Ta$_2$C in #164, vacancy-mediated migration of Ni, on Ta's site, paired with a vacancy of Ta / r²SCAN (remark: this method missed its lab check) / extrinsic diffusion activation energy (fixed vacancy concentration) 2.41 eV
amorphous Si$_3$N$_4$ film surface with NH$_2$ and NH site densities of 4.3 and 4.3 nm⁻², respectively, reaction N-H* + SiMe3(NEt2) → N-SiMe3* + HNEt2 (SiMe3(NEt2) = (diethylamino)trimethylsilane), 1.16 nm² cell, gas at 10 Pa / transition-state theory on optB88-vdW//r²SCAN+rVV10 (remark: not checked against measurements; its edge-sharing tetrahedra may be unusually reactive; one patch of a glass that a learned potential made; the slab has a lower form) / activation energy from the local Arrhenius slope for gaseous product desorption at 250 °C 0.63 eV / log10 of the desorption rate constant of the gaseous product in s⁻¹ at 250 °C 11.0
Si(OEt)4 adsorbed on hydroxylated monoclinic ZrO2(-111), with 4.5 bridging OH per nm², coverage 0.75 per nm², intact / r²SCAN+rVV10 (remark: a bond of the surface opens) / sum of the net atomic Bader charges over the adsorbate 0.06 e / VL shift upon adsorption -0.75 eV
amorphous InGaZnO$_4$ quenched at 3 K/ps, O atom (bonded to 1 Ga and 3 Zn; 3.68 Å from the defect) at an O vacancy holding two H (charge 0; as two H on metals; the missing O was bonded to 2 In and 1 Zn; nearest metals In at 2.0 Å, In at 2.1 Å, Zn at 2.2 Å, Ga at 2.9 Å and Zn at 3.3 Å) / r²SCAN (remark: such values missed their lab check; a learned potential made the glass; the sign means little, as η is near 1) / NQCC C_Q for ¹⁷O 3.14 MHz / η (EFG) 0.97
Zn_Al at the Σ5 (210)[001] STGB in L1₂ Al$_3$Sc, one solute atom per 1.12 nm² / GGA-PBEsol (remark: not checked against measurements) / solute-induced change in the work of separation per solute atom in the Rice-Wang model, lowest-energy site on either fracture surface (negative = embrittling) 0.20 eV
a-Ta$_2$O$_5$ (4.7 OH/nm²), reaction [C2H3O2]* + MoO2Cl2 → Cl* + [C2H3O2]MoO2Cl* at a full inhibitor layer of acetic acid (bound by AcOH + OH* → C2H3O2* + H2O; 3.9 per nm²), 1.27 nm² cell / ωB97M-V//r²SCAN+rVV10 (remark: not checked against measurements; a lower path may exist; one patch of a glass that a learned potential made; the reference layer relaxed to a lower form; the slab has a lower form; the top may be a constrained point on the way into the layer) / apparent barrier (transition state vs. separated reactants) -0.59 eV
the gas-phase reaction B(CH2SiMe3)Cl2 → BCl2 + CH2SiMe3 / ωB97M-V//PBE0-D3(BJ) (remark: not checked against measurements) / bond-breaking enthalpy at 298 K 462.8 kJ mol⁻¹ / Δ$_r$G (298 K, 1 bar) 403 kJ mol⁻¹ / Δ$_r$G (500 K, 1 bar) 361 kJ mol⁻¹ / Δ$_r$G (700 K, 1 bar) 319 kJ mol⁻¹
Ir in #225, free-standing (111) nanofilm (thickness 1.11 nm), 5 atomic layers, with 7.8 F atoms/nm² adsorbed in an ordered layer on the top face / PBEsol on rescaled r²SCAN geometries / electronic density of states D(E$_F$) per atom of the conducting material 1.16 states/(eV atom)
NO precursor or reactant on an unpassivated monoclinic HfO$_2$(-111) surface, coverage 0.76 per nm², intact / HSE06-D3//r²SCAN+rVV10 (remark: not checked against measurements) / adsorption energy, negative when adsorption is favourable -0.45 eV
gas-phase reaction Ir(C2H4)2Cp → Ir(C2H4)Cp + C2H4 / optB88-vdW//PBE0-D3(BJ) (remark: not checked against measurements) / molar enthalpy of reaction at 298 K 192.7 kJ mol⁻¹
α-quartz SiO2 in P3221, Mg on Si's site next to N on O's site, charge +2, spin 1/2, about C1 symmetry, nucleus: Si with 4 O at 1.60 to 1.69 Å, 2.65 Å from the atom with the most spin / PBEsol on HSE06 geometries (remark: the isotropic part lacks core polarization) / ²⁹Si isotropic hyperfine coupling constant -93.4 MHz / ²⁹Si anisotropic hyperfine parameter b (with A∥ = a + 2b) -6.69 MHz
gas-phase dissociative electron attachment e⁻ + n-C6H14 → CH3CH2CHCH2CH2CH3 + H⁻, parent molecule: hexane / PBE0-D3(BJ)//ωB97X-D3(BJ) (remark: not checked against measurements) / E$_{th}$ (thermochemical, 0 K) 3.42 eV
YSi in #63, yttrium–silicon divacancy / r²SCAN (remark: not checked against measurements; uses lower magnetic states in which it wasn't relaxed) / E$_{bind}$ (energy cost of separating the pair) for Si vacancy and Y vacancy 0.71 eV
initially clean Mo(100) after adsorption of 7.6 Cl atoms per nm², reaction HCl(g) → Cl(surface) + 1/2 H2(g), 0.79 nm² cell / RPBE//r²SCAN+rVV10 (remark: r2SCAN+rVV10 missed its lab check; r2SCAN+rVV10's magnetism here may be an artefact) / integral reaction energy at this coverage, averaged from zero coverage -1.67 eV
CoCl$_2$ (10-14), reaction Co(NMe2)* + Cl* → Co vacancy + CoCl(NMe2)(g) at a top Co atom (originally bonded to 5 Cl), 1.49 nm² cell / RPBE//r²SCAN+rVV10 (remark: not checked against measurements) / E$_{des}$(etch product) 0.77 eV
sinoite (Si$_2$N$_2$O), $\mathrm{Zn_{Si}}$, charge -1, spin 1/2, about C1 symmetry, nucleus: Si with 1 O at 1.62 Å and 3 N at 1.71 to 1.73 Å, 1.73 Å from the atom with the most spin, the higher in isotropic coupling's size of 2 such / HSE / atomic spin population (Voronoi partitioning) -0.001 electrons / integrated s spin density inside the atomic PAW sphere -0.003 electrons / N$_p$↑ − N$_p$↓ in the atom's PAW sphere -0.008 electrons / integrated d spin density inside the atomic PAW sphere 0.004 electrons
Mg-substituted GaN (P63mc, Ga-site dopant fraction 6.25%, dopant concentration 2.7×10²¹ cm⁻³), periodic array of neutral dopants, at the undoped r2SCAN lattice, no spin-orbit coupling / TASK on r²SCAN geometries (remark: not checked against measurements) / E$_F$ depth below E$_V$ (undoped host in the RBA, same hole density p) 0.276 eV / Fermi-level density of states N(E$_F$) for the same number of holes in rigid host bands 1.5e+22 per eV per cm³
substitutional Cu on the Mo site at the (112)[1-10] symmetric tilt grain boundary of C11b MoSi$_2$, 2.44 solute atoms per nm² / LAK + Landauer transport (remark: the same calculation in r2SCAN missed its lab check on pure metals' clean boundaries; the functionals differ widely on the added resistance; may not be converged; sensitive to the cell, as the crystal has few channels) / added area-specific resistance vs. the undoped boundary 8.4 fΩ m² / resistance-area product 24.8 fΩ m² / average probability of electron reflection 74.3 % / Landauer–Büttiker conductance per unit area 0.02993 ×10¹⁵ S/m²
near-interface regular Al–O bond, a-Al$_2$O$_3$ on a-InGaZn$_4$O$_7$, 2.9 Å into the amorphous Al2O3 from interface 1, total charge 0, reaction: Al-O + H2 → Al-H + H-O / r²SCAN+rVV10 (remark: one path at one site in one model; not checked against measurements) / ΔE$_{TS}$ vs. neutral site + H$_2$(g) 1.21 eV / relative energy of the final state (zero: separated neutral site and H$_2$ gas molecule) 1.08 eV
an intermediate of the gas-phase reaction Al(CH3)3 + Si(OH)3(Si(OH)3) → Al(Si(OH)3)(CH3)2 + Si(OH)3(CH3), singlet, whose only reacting bonds are the old Si-Si and the new Si-C; second reactant: a molecular model of an oxygen vacancy, which is an Si-Si bond; surface modeled: silica / PBE0-D3(BJ)//ωB97X-D3(BJ) (remark: not checked against measurements) / 298 K enthalpy referenced to the isolated reactants -87.1 kJ mol⁻¹
gaseous CH2(SiH3)2, name: 1,3-disilapropane / ωB97M-V//ωB97X-D3(BJ) / vertical ionization energy 10.97 eV / adiabatic IP 9.93 eV
the Al-terminated θ-CuAl2(110) / 8.2 F atoms per nm² / Al2-terminated θ-CuAl2(110) junction, listed from the bottom up, close-packed rows parallel / RPBE (remark: the same calculation in r2SCAN missed its lab check; an idealized interface) / smallest work of separation among the possible fracture planes 0.23 J/m²
silicon (100) surface, 2×1 dimer reconstruction, with one hydrogen atom on each dimer atom, trichloro(cyclopentadienyl)hafnium adsorbed, 1.18 nm² cell, gas at 10 Pa / transition-state theory on HSE06-D3(BJ)//r²SCAN+rVV10 (remark: not checked against measurements) / log10 of the fractional coverage of physisorbed or chemisorbed intact molecules in equilibrium with the gas at 250 °C, not counting reactions -8.0
TiN in Fm-3m, free-standing 0.63 nm diameter [111] nanowire, 24 atoms per repeat, as Ti12N12 / RPBE on rescaled r²SCAN geometries / max. site magnetic moment 0.33 Bohr magnetons / minimum local magnetic moment (negative if antiparallel to the largest) -0.02 Bohr magnetons / Σμ_i over all atoms in the 24-atom cell 1.77 Bohr magnetons
Cu(111) (clean surface), ordered monolayer of the alkyne C10H18 (R-C≡CH → RCC* + ½ H2, R = octyl), 4.55 molecules per nm², 1 per cell / rev-vdW-DF2 (remark: this kind of calculation missed its lab check) / SAM thickness (uncoated surface's top atom to molecules' top atom, H atoms excluded) 10.0 Å
In-Ta co-doped m-Hf$_{0.5}$Zr$_{0.5}$O$_2$ (P21/c), 12.5 cat% In and 12.5 cat% Ta, stress-free, one quasi-random Hf12Zr12In4Ta4O64 cell / r²SCAN+rVV10 (remark: not checked against measurements) / K$_{VRH}$ 166 GPa / Hill shear modulus, G$_H$ 91 GPa
amorphous In-Ga-Zn-O (In:Ga:Zn = 5:1:6), O atom (neighbours Zn at 1.98 Å (which has 5 O), In at 2.08 Å (5 O), In at 2.18 Å (6 O), Zn at 2.38 Å (5 O)), defect-free, quenched sample 1, 1 eV broadening, energy scale calibrated to ZnO's measured peak / LAK with a full core hole on r²SCAN geometries (remark: not checked against measurements; a learned potential made the glass) / O K-edge absorption cross section at the 1st of 3 peaks 1.03 Mb / X-ray absorption cross-section σ at the 2nd of 3 O K-edge peaks 0.70 Mb / O K-edge absorption cross section at the 3rd of 3 peaks 0.42 Mb
bare Ru(0001), bis(ethylcyclopentadienyl)ruthenium adsorbed on a full inhibitor layer of methanethiol (bound by MeSH → CH3S* + ½ H2; 6.3 per nm²), less one molecule per cell,, 1.57 nm² cell, gas at 10 Pa / transition-state theory on rev-vdW-DF2//r²SCAN+rVV10 (remark: not checked against measurements; with estimated vibrations) / log10 of the fractional coverage of physisorbed or chemisorbed intact molecules in equilibrium with the gas at 250 °C, not counting reactions -8.7
CCCC(ads) → CCC(ads) + C(ads) on Al-terminated RuAl(100) / harmonic transition-state theory on r²SCAN+rVV10//rev-vdW-DF2 (remark: the same calculation in rev-vdW-DF2 missed its lab check on barriers) / log₁₀ of the forward rate constant k$_f$ (s⁻¹) at 200 °C -8.8 / log₁₀ of the forward rate constant k$_f$ (s⁻¹) at 300 °C -5.0 / log₁₀ of the forward rate constant k$_f$ (s⁻¹) at 400 °C -2.3 / 300 °C reverse rate constant per site at unit coverages, log10(k/s⁻¹) 5.5
Ni$_2$YGe$_2$ in #139, (111) top surface, current along [1-10], single crystal with fully diffuse surfaces / r²SCAN + a Boltzmann size-effect model (remark: not checked against measurements; its bulk resistivity comes from a calculation that missed its lab check) / ρ(295 K) of a square wire, w = h = 5 nm 54.5 μΩ-cm / ρ(295 K) of a square wire, w = h = 10 nm 42.2 μΩ-cm / ρ(295 K) of a square wire, w = h = 20 nm 35.6 μΩ-cm
Si/C co-substituted wurtzite Al$_{0.75}$Sc$_{0.25}$N (4.17% of cation sites Si, 4.17% of anion sites C), stress-free, one quasi-random Al34Sc12Si2C2N46 cell / HSE (remark: the same calculation in r2SCAN+rVV10 missed its lab check) / thickness-extensional coupling factor squared, k_t² 18.3 %
InGaZnO4 (R3m) with Ce on 11.1% of the Ga sites (1.4×10²¹ cm⁻³), crystal with Ga and Zn in separate layers, periodic array of neutral dopants, at the undoped r2SCAN lattice, no spin-orbit coupling / HSE06 on r²SCAN geometries (remark: not checked against measurements) / relative conduction band velocity at E$_F$ assuming one electron per dopant (doped over undoped, with the dopant-array band-folding correction) 0.99 / Bloch spectral weight of the unfolded CB where E$_F$ would lie if each dopant donated one electron 89 % / fraction of conduction-band weight on cerium at the level one electron per dopant would fill to 3.5 % / fraction of the conduction band on the replaced host atom prior to doping, at the filling level for one electron per dopant 1.8 %